Q: What does r2SCAN+rVV10 give for a surface Ru atom (bonded to O and 9 Ru, and to Si of the adsorbate; 1.2 Å below the adsorbate-free surface's top heavy atom) beside intact adsorbed Si2Cl6 on (2×2)-O_hcp/Ru(0001) at θ_O = 0.25 (adsorbate coverage of 0.99 per nm²) (remark: at best metastable, as a reacted form is lower)?
A: The Ru–O bond length is 2.11 Å, the shortest Ru-Ru bond distance is 2.55 Å, the max. Ru-Ru bond distance is 2.83 Å and the substrate–adsorbate bond distance d(Ru–Si) is 2.49 Å.